Computed values

NpAlGa intermetallic (P6/mmm, no. 191), under biaxial strain of +2.4% in the (0001) plane
functional: PBEsol+SOC
density of states within about 0.4 eV of the Fermi level: 1.357 states/eV per atom
largest spin moment on one atom: 3.273 μB
largest orbital moment on one atom, in size: 2.445 μB

CN3Nb4Ru4 (Pmm2, no. 25)
functional: PBEsol
density of states within about 0.4 eV of the Fermi level: 0.673 states/eV per atom
energy relative to the I4mm order: -1.856 meV/atom